According to ωB97M-V//ωB97X-D3(BJ), the gas-phase dissociation BN → N + B (parent molecule: boron mononitride) (remark: not checked against measurements) has a bond dissociation energy (BDE) at 0 K of 4.56 eV. According to r2SCAN+rVV10, a freestanding Hf₀.₅Zr₀.₅O₂ membrane with (011) faces and 8 cation layers, derived from the polar oIII polymorph (Pca2_1) (polar axis c, Hf and Zr in alternate planes, bare, faces named by its polarization as cut) (remark: not checked against measurements; the film left that phase as it relaxed, and what it became depends on the search) has an effective coordination number (ECoN) of cation layer 7 from the positive polar face of 6.5 and an effective coordination number (ECoN) of cation layer 8 from the positive polar face of 5.6. At the RPBE-D3//r2SCAN+rVV10 level, Hf(OtBu)4 adsorbed on β-Si3N4(0001) with 6.0 F and 6.0 NH per nm² (coverage 0.67 per nm², intact) (remark: not checked against measurements) shows an E_ads (negative for stable adsorption) of -0.83 eV. According to r2SCAN with semicore states, an O atom (bonded to 3 In and 1 Zn at 1.93 to 2.28 Å) (the lower in coupling of 2 such) in non-crystalline In–Ga–Zn oxide with [In]:[Ga]:[Zn] = 5:1:3 (defect-free, quenched sample 1) (remark: such values missed their lab check; a learned potential made the glass) has a ¹⁷O NMR quadrupolar coupling parameter C_Q of 1.28 MHz. According to HISS, oxygen vacancy with incorporated hydrogen near the interface between amorphous Al₂O₃ and the amorphous InGa₃Zn₂O₈ beneath it (5.2 Å into the amorphous Al2O3 from interface 1) (remark: one site in one model; a lower structure may be missing; the passivant doesn't stay bonded at the defect; not checked against measurements) has a binding energy of H relative to a free H atom (positive if bound), charge state +2 before and after binding of 1.43 eV, an E_bind of H (isolated-atom reference, positive = stable against loss of the atom), EF at the amorphous InGa₃Zn₂O₈ VBM of 5.94 eV and an energy gain on capture of a free H atom (positive if bound), Fermi level at the centre of the a-InGa₃Zn₂O₈ gap of 4.03 eV. At the B2GP-PLYP-D3(BJ)//ωB97X-D3(BJ) level, the gas-phase dissociation Zn(CH2Ph)Cl → Zn(CH2Ph) + Cl (remark: not checked against measurements) shows a bond dissociation energy (BDE) at 0 K of 4.50 eV. According to RPBE//rev-vdW-DF2, the dissociation of Al(N(CH₃)₂)2(Me-amd)* into Al(N(CH₃)₂)(Me-amd)* and N(CH₃)₂* on Al/Co-terminated CoAl(110) (Me-amd: N,N'-dimethylacetamidinate) (remark: this method puts whole depositions too far uphill) has an energy of reaction with all species adsorbed separately of -1.11 eV. According to r2SCAN+rVV10, the reaction Ru(dmbd)(CO)3 → C9H9O3Ru* + H* (by C-H scission, on the surface's metal atoms; Ru(dmbd)(CO)3 = tricarbonyl(2,3-dimethylbutadiene)ruthenium) on Mo(110) with a (2×1) array of threefold-coordinated O adatoms at a coverage of 0.5 ML (1.12 nm² cell) (remark: this method missed its lab check on barriers) has a TS energy relative to separated reactants of -0.52 eV. At the optB88-vdW//r2SCAN+rVV10 level, the reaction Mo(CO)6 → Mo(CO)5* + CO at a full inhibitor layer of acetylacetone (enol) (bound by Hacac + OH* → C5H7O2* + H2O; 3.6 per nm²) on amorphous Al₂O₃ film surface with an areal OH density of 7.2/nm² (1.11 nm² cell) (remark: not checked against measurements; a surface atom is drawn up, over an unknown barrier; an unconfirmed saddle; one patch of a glass that a learned potential made; the slab has a lower form) shows a TS energy relative to separated reactants of 1.18 eV and a reaction barrier from the adsorbed state of 1.85 eV. According to scalar-relativistic LDA, an isolated pair of neutral Fe and Os atoms (lowest electronic state found, head-on collision, by centre-of-mass energy) (remark: not checked against measurements) has a r_min(E = 300 eV) of 0.846 Å, a r_min(E = 1000 eV) of 0.642 Å and a r_min(E = 3000 eV) of 0.4664 Å. At the ωB97M-V//ωB97X-D3(BJ) level, the gas-phase dissociation BCl(OtBu)⁺ → B(OtBu)⁺ (as loosely held pieces) + Cl (remark: not checked against measurements) shows an energy change on dissociation at 0 K of 5.32 eV. At the RPBE//r2SCAN+rVV10 level, the reaction SiHCl3(g) → SiHCl2* + Cl* (dissociative adsorption) at the two atoms of one dimer (bare Ge and bare Ge) on otherwise H-covered Si0.5Ge0.5(001)-2×1, strained to the lattice of Si (−2.0%) (2.36 nm² cell) (remark: not checked against measurements; one random arrangement of the alloy) shows a ΔE_ads before reaction (negative if bound) of 0.27 eV and an E(product) − E(separated reactants) of -0.65 eV.